According to r²SCAN+rVV10, the RuO2(110)/Cu2HgSiSe4(010) interface has a shortest interatomic distance across the interface of 1.89 angstrom and an interfacial dipole of 0.72 eV.
According to r²SCAN+rVV10 with HSE06 band edges, ML antimonene/TiN(110) (remark: the sheet didn't stay whole; this method failed a lab check: a barrier's change between two contacts, against spectra) has a φBn of 0.75 eV and a φBp of 0.719 eV.
According to r²SCAN+rVV10, the Gd3GaO6(110)/NaHoS2(0001) interface has an interface separation energy of 1.08 J m⁻², a shortest interatomic distance across the interface of 2.18 angstrom and an interfacial dipole of 0.91 eV.
At the r²SCAN+rVV10 with HSE06 band edges level, the Rh(001)–YAlO3(100) interface shows a φBn of 3.71 eV.
At the r²SCAN with HSE06 band edges level, Ta3Mo on a HfSiO4 substrate (remark: a learned potential made the glass; doubtful) shows a φBp of 4.605 eV.
At the r²SCAN+rVV10 level, the La2Hf2O7(110)/Ca3WO6(010) interface shows an interface separation energy of 1.04 J m⁻², a shortest interatomic distance across the interface of 2.01 angstrom and an interfacial dipole of -0.30 eV.
At the DFT-r2SCAN level, GaN(000-1) with a Ti3Rh5 overlayer shows an areal energy density of the interface of 1.66 J m⁻².
At the DFT-r2SCAN level, AlN(10-10) with a TaPd2 overlayer shows an areal energy density of the interface of 2.52 J m⁻².
According to r²SCAN+rVV10, the ZrGe2(010)/ZrW2(100) interface has an interface separation energy of 4.42 J m⁻², a shortest interatomic distance across the interface of 2.55 angstrom and a contact potential difference Φ(ZrGe2) − Φ(ZrW2) of 0.11 eV.
According to r²SCAN with hybrid band edges, amorphous Ta0.6Ti0.4O2.3 on GaAs (remark: a learned potential made the glass; this method failed its lab check) has a conduction band lineup (Ta0.6Ti0.4O2.3 measured from GaAs) of 0.857 eV and a valence band lineup (GaAs measured from Ta0.6Ti0.4O2.3) of 3.214 eV.
At the HSE06+SOC level, the AlGaSb (43.75% Al)/GaSb heterojunction, coherently strained to (001)-oriented GaSb shows a conduction band lineup (GaSb measured from Al0.4375Ga0.5625Sb) of -0.340 eV, a valence band lineup (Al0.4375Ga0.5625Sb measured from GaSb) of -0.190 eV, a computed energy gap of Al0.4375Ga0.5625Sb of 1.120 eV and a computed energy gap of GaSb of 0.589 eV.
At the r²SCAN+rVV10 level, the FeCo(110)/trigonal La2O3(01-11) interface shows a shortest interatomic distance across the interface of 1.91 angstrom and an interfacial dipole of 2.21 eV.